Calculated properties

reaction Al(dmap)I2* → Al(dmap)I* + I* on Al-terminated NiAl(100), dmap: 1-dimethylamino-2-propoxide by r2SCAN+rVV10//rev-vdW-DF2 (remark: this method puts whole depositions too far uphill) -> ΔrE for separately adsorbed species -0.31 eV
the reaction MoO(OH)Br2* → MoOBr2* + OH* on Si-terminated Mo5Si3(110) by optB88-vdW//rev-vdW-DF2 (remark: this method puts whole depositions too far uphill) -> ΔrE for separately adsorbed species -0.20 eV